Formula & Symmetry & Case & Functional & Work function [eV] \\
\hline
WSiAs & C2/m & (20-1) surface & r²SCAN+rVV10 & 5.02 \\